Calculated properties

According to HSE, Ag1 F1 Pb1 Se1 in P4/nmm has a computed direct gap Eg^dir of 2.38 eV, a computed electronic band gap Eg with SOC included of 1.79 eV and a computed spin-orbit-corrected direct band-gap energy of 2.16 eV.
According to r²SCAN, Ge2 Si2 Sr3 in Immm has an elastic constant C44 of 30.1 GPa, an elastic constant C55 of 28.9 GPa and an elastic constant C66 of 44.7 GPa.
According to r²SCAN+rVV10, NiPdTe6 in R-3 has a mean atomic volume of 24.6 Å^3/atom.
At the r²SCAN shifted to the HSE06 gap level, Nd2 O6 Rb3 Y1 in C2/m shows a refractive index in the long-wavelength limit of 1.85, an ε_inf of 3.41, a n(589 nm) of 1.88, a birefringence Δn at long wavelengths of 0.074, a birefringence at 589 nm of 0.080 and an Abbe coefficient of 37.
At the r²SCAN + spin-orbit coupling level, F6 Rb2 V1 in Immm shows a μ₀M_spin of 0.08 T.
According to r²SCAN + spin-orbit coupling, Al2 Mg1 Se4 in I-4 has a spin splitting of the valence band of 27 meV, a valence-band spin-splitting strength αv of 0.23 eV Å and a spin-splitting energy ΔE (CB) of 0.00 meV.
At the r²SCAN level, Ba2 F6 Zn1 in I4/mmm shows an abs(CQ) for Zn of 17.0 MHz and a highest-frequency Zn NQR line of 5.11 MHz.
According to HSE, Np1 Pu2 Rb2 Se6 in C2/m has a computed direct gap Eg^dir of 1.88 eV.